Calculated properties

* tetragonal Nb2Ir2GaSb (space group I-42d, No. 122): r²SCAN+rVV10 (remark: doubtful) electron band mass 0.27 m_e
* tetragonal Mg3TaIr4 (space group P4/mmm, No. 123), neutral vacancy on the Ta sublattice, 32-atom cell, from the pure elements: r²SCAN energy of formation 5.97 eV
* moganite (SiO2) (space group C2/c), Br substituting for O (site 1 of 3), 1 in 24: r²SCAN mean dopant–neighbour distance over the 2 closest atoms 2.575 Å, ΔV_atom/V_atom 11.79 %
* ScRu4Sn6 (space group I-42m): BEEF-vdW density of electronic states g(E) within roughly 0.4 eV on either side of the Fermi level 0.598 states/eV per atom
* Sc2Co3Si (space group P63/mmc): GGA-PBEsol density of electronic states g(E) within roughly 0.4 eV on either side of the Fermi level 0.971 states/eV per atom
* Mg3GaSn4 (space group Pmmm): r²SCAN density of electronic states g(E) within roughly 0.4 eV on either side of the Fermi level 0.415 states/eV per atom
* orthorhombic SrPb2F6 (space group Immm, No. 71): GGA-PBEsol electron band mass 0.76 m_e
* monoclinic RhClI2 (space group C2/m, No. 12): HSE06+D3 mean atomic volume 30.4 Å^3/atom
* tetragonal NbNiAl2 (space group P4/mmm, No. 123), Si on the Al site, 1 in 16: GGA-PBEsol density of electronic states g(E) within roughly 0.4 eV on either side of the Fermi level 0.401 states/eV per atom
* Ta6Zn7 (space group R-3m), (10-11) surface, 12.8 Å film: r²SCAN mean distance to the closest neighbouring atom 2.593 Å, slab thickness between the outermost nuclei 12.34 Å, minimum nearest-neighbour distance 2.448 Å
* tetragonal MnAu5Al (space group P4/mmm, No. 123), neutral antisite Au on the Mn sublattice, 28-atom cell: rMS-RPBEl density of electronic states g(E) within roughly 0.4 eV on either side of the Fermi level 0.312 states/eV per atom, spin polarization near the Fermi level -2.60 %, net spin magnetic moment per cell 4.648 μ_B, maximum atom-resolved spin moment 4.314 μ_B
* tetragonal MgMoIr2 (space group P4/mmm, No. 123), Pt on the Ir site, 1 in 16: r²SCAN ΔE_sub -0.57 eV
* (100)-oriented tetragonal CdZn2O3 surface (space group I-4m2, No. 119), 6.6 Å film: HISS computed bandgap 2.89 eV
* Sc3Bi2Se (space group C2/m), neutral Bi vacancy (site 3 of 3), 36-atom cell: GAM density of electronic states g(E) within roughly 0.4 eV on either side of the Fermi level 0.520 states/eV per atom
* rhombohedral InGaF6 (space group R-3, No. 148), Cd on the In site, 1 in 4: DFT-LDA net spin magnetic moment per cell 1 μ_B, maximum atom-resolved spin moment 0.169 μ_B
* monoclinic La3Pt2Ge4 (space group C2/m, No. 12): PET-MAD-S 1.6 (machine-learned potential) G_VRH 37.65 GPa, Hill Young's modulus EH 97.25 GPa, polycrystalline Poisson's ratio ν (Hill average) 0.292, vL (polycrystal) 3.813 km/s, transverse acoustic velocity vT in polycrystalline form 2.068 km/s, ΘD (elastic) 241.6 K
* (101)-oriented tetragonal Ga8Sn surface (space group I4/mmm, No. 139), 8.0 Å film: HSE12 (remark: doubtful: it includes the strain energy of another functional's geometry) surface energy σ 0.39 J m-2
* (010)-oriented monoclinic CdZnS2 surface (space group Cm, No. 8), 7.9 Å film: r²SCAN surface energy σ 0.47 J m-2
* Ca3Mg3In8 (space group C2/m), neutral O interstitial, 28-atom cell: GAM density of electronic states g(E) within roughly 0.4 eV on either side of the Fermi level 0.391 states/eV per atom
* orthorhombic Zr3TiNi8 (space group Immm, No. 71): PET-OMat-S (machine-learned potential) ΘD (elastic) 311.7 K
* tetragonal Tl5Te3 (space group I4/mcm, No. 140): GGA-PBEsol density of electronic states g(E) within roughly 0.4 eV on either side of the Fermi level 0.379 states/eV per atom
* (11-20)-oriented trigonal MgAu2ZnAl surface (space group P3m1, No. 156), 4.4 Å film: DFT-LDA density of electronic states g(E) within roughly 0.2 eV on either side of the Fermi level 0.406 states/eV per atom
* V3Cr5 (space group Im-3m): mBEEF density of electronic states g(E) within roughly 0.4 eV on either side of the Fermi level 0.765 states/eV per atom
* bridgmanite (MgSiO3) (space group Pnma, No. 62): mTASK computed largest energy gap near the Fermi level 8.767 eV, computed electronic gap between occupied and empty levels 8.767 eV; vs observed: MgSiO3 (enstatite, Pbca): band gap 8.8 eV (300 K, normal-incidence specular reflectance)